Compound & Space group & Case & Functional & Remark & Result \\
\hline
amorphous multicomponent oxide with In, Ga and Zn cations in a mole ratio of 1:3:6 & - & O atom (of a hydroxyl; neighbours Zn at 1.95 Å (which has 4 O), Zn at 2.00 Å (4 O), Zn at 2.33 Å (5 O); H at 0.976 Å; 0.98 Å from the defect) at interstitial H (charge -1; as a hydroxyl; nearest metals Zn at 2.3 Å, Zn at 2.4 Å, Ga at 2.4 Å, Zn at 2.7 Å and Zn at 2.9 Å) & HSE06 ΔSCF on r²SCAN geometries & a learned potential made the glass; metals trap two of the electrons, and in HSE06 such forms are almost never as stable as charge +1; without the cell's charged background, about 0.2 eV higher per unit of positive charge & oxygen 1s core-level binding energy minus its mean value in the film without defects 1.48 eV \\
cubic niobium & Im$\bar{3}$m & interstitial S (S$_{i}$) & r²SCAN + defect scattering theory & - & residual resistivity per atomic percent in the dilute limit 7.83 μΩ cm per at.% \\
gas-phase reaction Ge(NiPr2)4 → GeH(NiPr2)3 + iPrN=CMe2 & - & - & ωB97M(2)//PBE0-D3(BJ) & not checked against measurements & enthalpy of reaction at 298 K 13.4 kJ/mol \\
Ni(cyclo[CCHCHCHCH])(NO) adsorbed on Al/Ni-terminated NiAl(110) & - & - & RPBE//rev-vdW-DF2 & the same calculation in rev-vdW-DF2 missed its lab check & formation energy relative to Ni(s), CH$_4$(g), NH$_3$(g), H$_2$O(g) and H$_2$(g) 10.09 eV \\
monoclinic IGZO & P2/m & O self-interstitial (O$_{i}$), Ga and Zn ordered in rows, charge +1, spin 1/2, about Cs symmetry, nucleus: Ga with 5 O at 1.87 to 2.04 Å, 2.04 Å from the atom with the most spin & PBEsol on HSE06 geometries & the state is in doubt; the isotropic part lacks core polarization & isotropic hf interaction constant a of ⁶⁹Ga -16.3 MHz; axial hyperfine coupling constant b of ⁶⁹Ga (with A∥ = a + 2b) -0.36 MHz \\
bare (001) face of TiSi$_2$ in the C54 structure versus a-SiO$_2$ with an areal OH density of 4.1 nm⁻² & - & initial uptake of Mo(C6H6)2 with no inhibitor, precursor partial pressure 10 Pa & transition-state theory on optB88-vdW//r²SCAN+rVV10 (no better than guessing on published processes) & r2SCAN+rVV10 missed its lab check on sticking probabilities; first steps on ideal surfaces, not a film's selectivity; one patch of a glass that a learned potential made; the limits are for a further step that takes 1 s or no time; the slab has a lower form; this approach missed its lab check on selectivity; uptake on SiO2 may be too low; uptake on TiSi2(001) may be too low & lower-bound estimate of the decadic logarithm of the uptake-rate ratio of TiSi$_2$(001) to SiO$_2$ at 150 °C -9.5; lower-bound estimate of the decadic logarithm of the uptake-rate ratio of TiSi$_2$(001) to SiO$_2$ at 250 °C -7.9; lower-bound estimate of the decadic logarithm of the uptake-rate ratio of TiSi$_2$(001) to SiO$_2$ at 350 °C -6.5; upper estimate of the log10 relative uptake rate, TiSi$_2$ (001) versus SiO$_2$, at 150 °C -6.1; upper estimate of the log10 relative uptake rate, TiSi$_2$ (001) versus SiO$_2$, at 250 °C -2.2; upper estimate of the log10 relative uptake rate, TiSi$_2$ (001) versus SiO$_2$, at 350 °C 0.6 \\
otherwise H-covered Si(110) & - & reaction GeCl2(g) → GeCl2* (addition to dangling bonds; the Ge atom bridges the two sites) at two bonded surface atoms (bare Ge and bare Ge), 1.25 nm² cell & transition-state theory on r²SCAN+rVV10 & this method missed its lab check on barriers; a barrierless path may exist & log10 of the rate in s⁻¹ per unoccupied site for gas-phase reactant at 1 Torr crossing the barrier at 800 °C 4.2; log10 of the rate in s⁻¹ per unoccupied site for gas-phase reactant at 1 Torr crossing the barrier at 1000 °C 3.8; log10 k (s⁻¹) for barrier crossing from the adsorbed state, 400 °C 10.9; log10 k (s⁻¹) for barrier crossing from the adsorbed state, 600 °C 11.2; log10 k (s⁻¹) for barrier crossing from the adsorbed state, 800 °C 11.4; log10 k (s⁻¹) for barrier crossing from the adsorbed state, 1000 °C 11.6 \\
Ru(0001), with a full layer of H in fcc hollows & - & C atom (in CH4, which has no bond to the surface; bonded to 4 H) of reacted AlMe2(OiPr) (split into C4H10AlO (on Ru) and CH4 (with H from the slab, with no bond to the surface)), coverage 0.99 per nm² & r²SCAN ΔSCF on r²SCAN+rVV10 geometries & its lab check passed, but had no case like this; other products may be lower; the hole is probably overscreened in this small cell & C 1s XPS peak position on a Fermi-referenced binding-energy scale calibrated with one measured line 284.56 eV \\
second transition state in the aqueous cleavage of the Si-H bond of SiH(SiH3)2-H (a cluster model of silicon) by F⁻ & - & 3 further explicit waters, etchant at 1 mol/L, associative path; at this point: Si-H breaks and H transfer & B3LYP-D4/C-PCM & - & internuclear distance of the scissile Si–H bond to the leaving group 2.118 angstrom; imaginary frequency magnitude 303 cm^-1 \\
a Si dangling bond (backed by two N and one O) near the interface of Si4O5N2 on Si(001) & - & 4.1 Å into the amorphous Si4O5N2 from interface 1, total charge 0, reaction: Si-H + H′2 → Si-H′ + HH′ & RPBE & one path at one site in one model; not checked against measurements & E(initial) w.r.t. isolated passivated site (q = 0) + gas-phase H$_2$ 0.37 eV; transition-state energy E$_{TS}$ referenced to the isolated neutral passivated dangling bond and H$_2$(g) 2.24 eV; energy of the final state with respect to the neutral passivated site alone and a free H$_2$ molecule -0.85 eV \\
a free-standing (001) film of 8 cation layers cut from non-polar orthorhombic (Pbcn) Hf0.5Zr0.5O2 & - & indexed on a 5.0 × 5.7 × 5.2 Å cell, Hf and Zr in alternate planes, bare & r²SCAN+rVV10 & not checked against measurements & out-of-plane distance between metal-ion layers 1 and 2, numbered from each free surface and averaged over the two 2.567 angstrom; out-of-plane distance between metal-ion layers 2 and 3, numbered from each free surface and averaged over the two 2.636 angstrom; out-of-plane distance between metal-ion layers 3 and 4, numbered from each free surface and averaged over the two 2.585 angstrom; out-of-plane distance between metal-ion layers 4 and 5, numbered from each free surface and averaged over the two 2.620 angstrom \\
amorphous multicomponent oxide with In, Ga and Zn cations in a mole ratio of 2:1:1 & - & In atom (neighbours O at 2.05, 2.05, 2.10, 2.17 and 2.35 Å; nearest metal In at 3.29 Å; 4.83 Å from the defect) at an O vacancy (charge +1; the missing O was bonded to 3 In and 1 Ga; nearest metals In at 1.9 Å, Ga at 2.2 Å, In at 2.7 Å, In at 3.4 Å and In at 3.6 Å) & r2SCAN & not checked against measurements; a learned potential made the glass; this method's Ga and In couplings were 30 to 70% too small in two measured radicals; the isotropic part lacks core polarization; this form is never the stable one in HSE06 & isotropic part of the ¹¹⁵In hyperfine tensor 146 MHz; smallest-magnitude principal value of the ¹¹⁵In hyperfine tensor 141 MHz; second-strongest principal hyperfine coupling to the indium-115 nucleus 142 MHz; ¹¹⁵In HFCC (largest-magnitude principal component) 155 MHz \\